Formula, Space group, Case, Theory, Result
ordered Ge0.125Si0.875C, P3m1, -, DFT (LDA), E_form -0.2 eV atom⁻¹
ordered AlP0.5As0.5, P3m1, uniaxially strained by -2.4% along [0001], DFT-PBE, theoretical minimum direct band gap 1.771 eV
Sr2MnReO6, Fm-3m, -, PBE+U, E_form -2.6 eV atom⁻¹
KLi7O4, P-43m, -, HSE06@PBE, theoretical minimum direct band gap 5.607 eV